Formula, Space group, System, Method, Result
MnFe₃PtNi₃, "Imm2, No. 44", +0.5% (001) biaxial strain, r²SCAN, d_max from Fe to its first coordination shell 2.642 angstrom; ε_⊥ (normal to the (001) plane) -0.524 %
FeAuSb4, P2/m, +3% biaxial strain in the (001) plane, r²SCAN, d_max from Fe to its first coordination shell 2.609 angstrom; ε_⊥ (normal to the (001) plane) -1.428 %
Fe3AlInSi3, P-1, -, HSE06, d_max from Fe to its first coordination shell 2.866 angstrom